Simulation summary

When RhAuAl2 in Amm2, No. 38 is calculated with r2SCAN, the volume-normalised absorption cross-section of a small spherical particle in water over 400–700 nm is 21 μm²/μm³ and the volume-normalised absorption cross-section of a small spherical particle in water over 700–1350 nm is 5.6 μm²/μm³.
When Cu5Au6Sb in P2/m is calculated with r2SCAN, the volume-normalised absorption cross-section of a small spherical particle in water over 400–700 nm is 22 μm²/μm³ and the volume-normalised absorption cross-section of a small spherical particle in water over 700–1350 nm is 2.7 μm²/μm³.
When PrCdGa in P-62m, No. 189 is calculated with r2SCAN, the volume-normalised absorption cross-section of a small spherical particle in water over 400–700 nm is 12 μm²/μm³ and the volume-normalised absorption cross-section of a small spherical particle in water over 700–1350 nm is 3.8 μm²/μm³.
We ran r2SCAN+rVV10 on La8P3NSe4 in R-3m, No. 166 and found that its volume-normalised absorption cross-section of a small spherical particle in water over 400–700 nm is 7.7 μm²/μm³ and its volume-normalised absorption cross-section of a small spherical particle in water over 700–1350 nm is 23 μm²/μm³.
We ran r2SCAN on Mg5Pd10Si16 in F-43m, No. 216 and found that its volume-normalised absorption cross-section of a small spherical particle in water over 400–700 nm is 10 μm²/μm³ and its volume-normalised absorption cross-section of a small spherical particle in water over 700–1350 nm is 3.4 μm²/μm³.
We ran r2SCAN on Fe2Ni9Al in P4/mmm, No. 123 and found that its volume-normalised absorption cross-section of a small spherical particle in water over 400–700 nm is 12 μm²/μm³ and its volume-normalised absorption cross-section of a small spherical particle in water over 700–1350 nm is 3.5 μm²/μm³.
We ran r2SCAN on LaScRu in P4/nmm and found that its volume-normalised absorption cross-section of a small spherical particle in water over 400–700 nm is 12 μm²/μm³ and its volume-normalised absorption cross-section of a small spherical particle in water over 700–1350 nm is 5.1 μm²/μm³.
When W6Mo in R-3, No. 148 is calculated with r2SCAN, the volume-normalised absorption cross-section of a small spherical particle in water over 400–700 nm is 10 μm²/μm³ and the volume-normalised absorption cross-section of a small spherical particle in water over 700–1350 nm is 5.4 μm²/μm³.
We ran r2SCAN on Mo4N3 in Imm2 and found that its volume-normalised absorption cross-section of a small spherical particle in water over 400–700 nm is 12 μm²/μm³ and its volume-normalised absorption cross-section of a small spherical particle in water over 700–1350 nm is 4.1 μm²/μm³.
When Y5Ni2Ge in I4/mcm, No. 140 is calculated with r2SCAN, the volume-normalised absorption cross-section of a small spherical particle in water over 400–700 nm is 19 μm²/μm³ and the volume-normalised absorption cross-section of a small spherical particle in water over 700–1350 nm is 5.8 μm²/μm³.
We ran r2SCAN on ytterbium disilicide in I41/amd, No. 141 and found that its volume-normalised absorption cross-section of a small spherical particle in water over 400–700 nm is 18 μm²/μm³ and its volume-normalised absorption cross-section of a small spherical particle in water over 700–1350 nm is 4.4 μm²/μm³.
When Ba2NiPtN in P4/mmm, No. 123 is calculated with r2SCAN, the volume-normalised absorption cross-section of a small spherical particle in water over 400–700 nm is 17 μm²/μm³ and the volume-normalised absorption cross-section of a small spherical particle in water over 700–1350 nm is 4.9 μm²/μm³.
We ran r2SCAN on Sc4CTe2Se in P2/m, No. 10 and found that its volume-normalised absorption cross-section of a small spherical particle in water over 400–700 nm is 11 μm²/μm³ and its volume-normalised absorption cross-section of a small spherical particle in water over 700–1350 nm is 8.1 μm²/μm³.
We ran r2SCAN on CaIrB in P-6m2, No. 187 and found that its volume-normalised absorption cross-section of a small spherical particle in water over 400–700 nm is 9.5 μm²/μm³ and its volume-normalised absorption cross-section of a small spherical particle in water over 700–1350 nm is 11 μm²/μm³.
When Pd2ZrGe in Cmcm, No. 63 is calculated with r2SCAN, the volume-normalised absorption cross-section of a small spherical particle in water over 400–700 nm is 14 μm²/μm³ and the volume-normalised absorption cross-section of a small spherical particle in water over 700–1350 nm is 4.7 μm²/μm³.
We ran r2SCAN on Ba2MgIn6 in P-3m1, No. 164 and found that its volume-normalised absorption cross-section of a small spherical particle in water over 400–700 nm is 15 μm²/μm³ and its volume-normalised absorption cross-section of a small spherical particle in water over 700–1350 nm is 4.3 μm²/μm³.
We ran r2SCAN on Zr8Pd3Cu in P4/mmm and found that its volume-normalised absorption cross-section of a small spherical particle in water over 400–700 nm is 14 μm²/μm³ and its volume-normalised absorption cross-section of a small spherical particle in water over 700–1350 nm is 4.0 μm²/μm³.
We ran r2SCAN on TaNb6Mo in Cmmm, No. 65 and found that its volume-normalised absorption cross-section of a small spherical particle in water over 400–700 nm is 12 μm²/μm³ and its volume-normalised absorption cross-section of a small spherical particle in water over 700–1350 nm is 4.6 μm²/μm³.
We ran r2SCAN on YTiPd6 in P4/mmm, No. 123 and found that its volume-normalised absorption cross-section of a small spherical particle in water over 400–700 nm is 9.3 μm²/μm³ and its volume-normalised absorption cross-section of a small spherical particle in water over 700–1350 nm is 2.1 μm²/μm³.
We ran r2SCAN on BaCaMg2Ni in P4/mmm, No. 123 and found that its volume-normalised absorption cross-section of a small spherical particle in water over 400–700 nm is 23 μm²/μm³ and its volume-normalised absorption cross-section of a small spherical particle in water over 700–1350 nm is 8.8 μm²/μm³.
We ran r2SCAN on Ti2Ir6B in P4/mmm and found that its volume-normalised absorption cross-section of a small spherical particle in water over 400–700 nm is 5.5 μm²/μm³ and its volume-normalised absorption cross-section of a small spherical particle in water over 700–1350 nm is 2.8 μm²/μm³.
When AgTeF6 in P-31c is calculated with r2SCAN, the volume-normalised absorption cross-section of a small spherical particle in water over 400–700 nm is 10 μm²/μm³ and the volume-normalised absorption cross-section of a small spherical particle in water over 700–1350 nm is 11 μm²/μm³.
When NiAuBi in F-43m, No. 216 is calculated with r2SCAN, the volume-normalised absorption cross-section of a small spherical particle in water over 400–700 nm is 15 μm²/μm³ and the volume-normalised absorption cross-section of a small spherical particle in water over 700–1350 nm is 5.0 μm²/μm³.
We ran r2SCAN on ordered Hf0.5Zr0.5Ru in Fm-3m, No. 225 and found that its volume-normalised absorption cross-section of a small spherical particle in water over 400–700 nm is 10 μm²/μm³ and its volume-normalised absorption cross-section of a small spherical particle in water over 700–1350 nm is 4.7 μm²/μm³.
We ran r2SCAN on Er4NiGa12 in Im-3m, No. 229 and found that its volume-normalised absorption cross-section of a small spherical particle in water over 400–700 nm is 10 μm²/μm³ and its volume-normalised absorption cross-section of a small spherical particle in water over 700–1350 nm is 3.4 μm²/μm³.
We ran r2SCAN on La3Rh4Al2 in C2/m, No. 12 and found that its volume-normalised absorption cross-section of a small spherical particle in water over 400–700 nm is 15 μm²/μm³ and its volume-normalised absorption cross-section of a small spherical particle in water over 700–1350 nm is 5.6 μm²/μm³.
When Ti3AuCN in P-3m1, No. 164 is calculated with r2SCAN, the volume-normalised absorption cross-section of a small spherical particle in water over 400–700 nm is 18 μm²/μm³ and the volume-normalised absorption cross-section of a small spherical particle in water over 700–1350 nm is 4.6 μm²/μm³.
We ran r2SCAN on Mg5Bi in Pmmn, No. 59 and found that its volume-normalised absorption cross-section of a small spherical particle in water over 400–700 nm is 10 μm²/μm³ and its volume-normalised absorption cross-section of a small spherical particle in water over 700–1350 nm is 2.2 μm²/μm³.
We ran r2SCAN on Hf2PdCu3 in P4mm, No. 99 and found that its volume-normalised absorption cross-section of a small spherical particle in water over 400–700 nm is 12 μm²/μm³ and its volume-normalised absorption cross-section of a small spherical particle in water over 700–1350 nm is 5.7 μm²/μm³.
When Y2CuAl in Fm-3m is calculated with r2SCAN, the volume-normalised absorption cross-section of a small spherical particle in water over 400–700 nm is 17 μm²/μm³ and the volume-normalised absorption cross-section of a small spherical particle in water over 700–1350 nm is 6.2 μm²/μm³.
When CaMg2Pt in Cmcm is calculated with r2SCAN, the volume-normalised absorption cross-section of a small spherical particle in water over 400–700 nm is 32 μm²/μm³ and the volume-normalised absorption cross-section of a small spherical particle in water over 700–1350 nm is 4.9 μm²/μm³.
We ran r2SCAN on Zr5SiBi3 in P63/mcm and found that its volume-normalised absorption cross-section of a small spherical particle in water over 400–700 nm is 15 μm²/μm³ and its volume-normalised absorption cross-section of a small spherical particle in water over 700–1350 nm is 4.1 μm²/μm³.